With PBE+U, we obtain for a 2D sheet of FeCoO4 (+2% biaxial strain in its plane) a density of states N(E) averaged over approximately EF ± 0.2 eV of 0.366 states/eV per atom, a spin polarisation of the electronic states near the Fermi level of 98.26 % and a maximum local spin moment of 3.715 μ_B.
With r²SCAN, we obtain for Y3TiO6 (space group P-62m, No. 189) a density of states N(E) averaged over approximately EF ± 0.2 eV of 0.401 states/eV per atom, a spin polarisation of the electronic states near the Fermi level of 82.05 % and a maximum local spin moment of 0.665 μ_B.